Simulation summary

Calculations on Ti2MoWSe8 (P-6m2) (1 + 1 superlattice) with r2SCAN+D3(BJ) yield an energy of formation of -0.91 eV/atom. With DFT (PBEsol), we obtain for HfZrW₂C₂ (P3m1) ((2+2) SL) a density of states within about 0.4 eV of the Fermi level of 0.509 states/eV per atom. With DFT (PBEsol), we obtain for SrPbBiTaO₆ (Cm) ((1+1) SL) a volume of 16.5 Å³/atom. Calculations on ZrSnO₄ (P2₁/c) with DFT (r2SCAN) yield a volume of 12.5 Å³/atom.